Computed values

crystal & space group & system & method & remark & result \\
\hline
orthorhombic ordered In$_{0.8}$Al$_{0.2}$P$_{0.2}$Sb$_{0.8}$(1 0 0) & Imm2 & 8.9 Å film & HISS & doubtful: this k-mesh is coarse for a metal & EA 3.72 eV \\
ordered Mn$_{2}$Ga$_{0.5}$Al$_{0.5}$ & - & slab cut parallel to the (100) plane, about 8 Å thick ({110} on the underlying tetragonal axes), with Si for the outermost Al & PBEsol & doubtful & avg. NN distance r$_{NN}$ 2.357 Å; vertical distance between the top and bottom atoms 6.352 Å; distance from a substituted site to the nearest host atom in the film 2.426 Å \\
Ni5Ge3 & P63/mcm & Sb substituting for Ge, 1 in 12 & r2SCAN & - & density of states N(E) averaged over approximately E$_{F}$ ± 0.4 eV 0.403 states/eV per atom \\
tetragonal Pd$_{4}$Cu$_{5}$(1 0 0) & I4/mmm & 8.0 Å film & r2SCAN+D3(BJ) & - & surface energy σ 2.29 J m-2 \\